crystal	case	functional	remark	Co 2p3/2 core-level binding energy relative to EF (calibrated against one experimental peak) [eV]
bare Co(0001)	surface Co atom (bonded to 9 Co, and to C of the adsorbate; level with the adsorbate-free surface's top heavy atom) beside reacted PhSH (split into C6H5S (on Co) and H (on Co)), coverage 1.19 per nm²	r2SCAN ΔSCF on r2SCAN+rVV10 geometries	its lab check passed, but had no case like this; its calibration, in a metal, may not carry over; other products may be lower; about the mean of a spin-split line	778.32
Si-terminated bare CoSi2(111) surface (outermost trilayer Si-Co-Si)	surface Co atom (bonded to 7 Si, and to Si of the adsorbate; 0.4 Å below the adsorbate-free surface's top heavy atom) beside reacted Si2Cl6 (split into Cl5Si2 (on Co) and Cl (on Co and Si)), 0.91 nm⁻² coverage	PBEsol ΔSCF on r2SCAN+rVV10 geometries	its lab check passed, but had no case like this; its calibration, in a metal, may not carry over; other products may be lower	778.71